| Crystal | Symmetry | Case | Theory | Result |
|---|---|---|---|---|
| monoclinic Cl4 Mg1 Tl2 | #12 | O substitutional on Cl (O_Cl) (2-fold site), 5% O | hybrid DFT (HSE06) | lattice constant a 13.06 Å; lattice constant b 3.836 Å; lattice constant c 8.427 Å; mean distance from the doped site to its 2 nearest neighbours 2.035 Å; change in volume per atom -1.885 % |
| rhombohedral Al1 Ca1 Ga1 Ir1 | #160 | (11-20) face, 17.1 Å film | hybrid DFT (HSE06) | density of states within about 0.2 eV of the Fermi level 0.413 states/eV per atom |